First-principles data

1. Zr(NMe2)4 adsorbed on Si(110), with one H on each top Si atom, molecularly adsorbed at 0.80 per nm²: ωB97M-V//r2SCAN+rVV10 (remark: not checked against measurements) adsorption energy E_ads (negative = exothermic) -0.71 eV
2. HfCl4 adsorbed on bare 4H-SiC(11-20), coverage 0.93 per nm², intact: RPA@PBEsol//r2SCAN+rVV10 (remark: not checked against measurements) adsorption energy E_ads (negative = exothermic) -2.83 eV
3. trifluoroacetylacetone (enol) adsorbed on hydroxylated monoclinic ZrO2(-111), with 4.5 bridging OH per nm², molecularly adsorbed at 0.75 per nm²: rev-vdW-DF2//r2SCAN+rVV10 (remark: not checked against measurements; at best metastable, as a reacted form is lower in r2SCAN+rVV10; a bond of the surface opens) adsorption energy E_ads (negative = exothermic) -1.35 eV
4. atomic Cl adsorbed on Si-terminated tetragonal MoSi2(112) precovered with 3.2 CH per nm², lateral cell area: 1.24 nm²: RPBE//rev-vdW-DF2 (remark: the same calculation in rev-vdW-DF2 missed its lab check on clean surfaces) E_ads (negative if bound) -3.63 eV, adsorption energy difference from the bare surface (positive if weaker) -0.18 eV
5. 1,2,4-triazole adsorbed on β-Si3N4(0001) with 6.0 F and 6.0 NH per nm², molecularly adsorbed at 0.67 per nm²: r2SCAN+rVV10 (remark: not checked against measurements) adsorption energy E_ads (negative = exothermic) -0.57 eV
6. SiH2Me2 adsorbed on hydroxylated α-Al2O3(0001), with 15.3 bridging OH per nm², molecularly adsorbed at 0.73 per nm²: r2SCAN+rVV10 (remark: not checked against measurements) adsorption energy E_ads (negative = exothermic) -0.41 eV
7. POF3 on Ru(0001): optB88-vdW//rev-vdW-DF2 (remark: the same calculation in rev-vdW-DF2 missed its lab check; some starts fell apart, so it may be short-lived) E_ads (negative if bound) -0.96 eV, ΔEf [H2O(g)/PH3(g)/HF(g)/H2(g) reference] -2.87 eV
8. CH3CH(CH3)CH3 adsorbed at the Ru/Si-terminated (110) face of CsCl-type RuSi: rev-vdW-DF2 (remark: this method missed its lab check) E_ads (negative if bound) -0.50 eV, ΔEf [CH4(g)/H2(g) reference] 1.40 eV